{"formula": "uncovered (111) face of rhodium", "case": "W atom (in F4W; bonded to 4 F, and to Rh of the surface) of the adsorbed product of the step WF5* → WF4* + F* (earlier: WF6 dissociates at its bond to F), 1.01 nm⁻² coverage", "xc": "r2SCAN+rVV10", "remark": "the product may have lower forms", "smallest bonded W–F distance [Å]": 1.85, "W-F bond length (max) [Å]": 1.87, "tungsten–rhodium bond distance to the surface [Å]": 2.25, "z coordinate relative to the highest non-hydrogen atom of the slab without adsorbate [Å]": 2.5}